Within r2SCAN, Sr4CaCdPNBi2 (space group P4mm) is found to have a heat of formation of -0.9 eV/atom.